1. Ca(NH2SO3)2·4H2O in C2/c: r2SCAN+rVV10 single-crystal elastic constant C44 9.2 GPa, single-crystal elastic constant C55 14.4 GPa, single-crystal elastic constant C66 19.7 GPa, single-crystal elastic constant C15 3.5 GPa, single-crystal elastic constant C25 0.2 GPa, single-crystal elastic constant C35 4.3 GPa
2. O₄TaTi in No. 14: r2SCAN+U single-crystal elastic constant C44 148 GPa, single-crystal elastic constant C55 92.2 GPa, single-crystal elastic constant C66 185 GPa, single-crystal elastic constant C15 16.4 GPa, single-crystal elastic constant C25 -27.4 GPa, single-crystal elastic constant C35 0.4 GPa
3. CuPt₅ in No. 65: DFT (r2SCAN) single-crystal elastic constant C11 332 GPa, single-crystal elastic constant C12 210 GPa, single-crystal elastic constant C13 225 GPa, single-crystal elastic constant C22 329 GPa, single-crystal elastic constant C23 213 GPa, single-crystal elastic constant C33 335 GPa
4. Zn4(P2S6)3 in C2/m: r2SCAN+rVV10 single-crystal elastic constant C11 38.7 GPa, single-crystal elastic constant C12 9.4 GPa, single-crystal elastic constant C13 7.2 GPa, single-crystal elastic constant C22 72.0 GPa, single-crystal elastic constant C23 7.0 GPa, single-crystal elastic constant C33 28.2 GPa
5. Ca₃In₁₁ in No. 71: DFT (r2SCAN) single-crystal elastic constant C44 9.9 GPa, single-crystal elastic constant C55 14.7 GPa, single-crystal elastic constant C66 7.4 GPa
6. C₇H₇NO₃S in No. 2: r2SCAN+rVV10 single-crystal elastic constant C44 5.4 GPa, single-crystal elastic constant C55 12.0 GPa, single-crystal elastic constant C66 6.8 GPa, single-crystal elastic constant C14 2.2 GPa, single-crystal elastic constant C15 2.5 GPa, single-crystal elastic constant C16 6.3 GPa
7. α-zirconium(II) iodide: r2SCAN+rVV10 single-crystal elastic constant C46 -1.5 GPa
8. Ca2RuSbO6 in P21/c: DFT (r2SCAN) single-crystal elastic constant C11 244 GPa, single-crystal elastic constant C12 149 GPa, single-crystal elastic constant C13 106 GPa, single-crystal elastic constant C22 292 GPa, single-crystal elastic constant C23 116 GPa, single-crystal elastic constant C33 294 GPa
9. Ga₂InZn in No. 11: DFT (r2SCAN) (remark: elastically unstable) single-crystal elastic constant C46 -11.0 GPa
10. GePtY₂ in No. 11: DFT (r2SCAN) single-crystal elastic constant C44 64.1 GPa, single-crystal elastic constant C55 42.6 GPa, single-crystal elastic constant C66 65.4 GPa, single-crystal elastic constant C15 12.3 GPa, single-crystal elastic constant C25 -4.4 GPa, single-crystal elastic constant C35 -8.1 GPa
11. AgCuF₆ in No. 148: DFT (r2SCAN) single-crystal elastic constant C15 -9.3 GPa
12. BaN₂ (barium diazenide) in No. 15: DFT (r2SCAN) single-crystal elastic constant C11 88.2 GPa, single-crystal elastic constant C12 35.2 GPa, single-crystal elastic constant C13 40.9 GPa, single-crystal elastic constant C22 94.3 GPa, single-crystal elastic constant C23 44.9 GPa, single-crystal elastic constant C33 81.6 GPa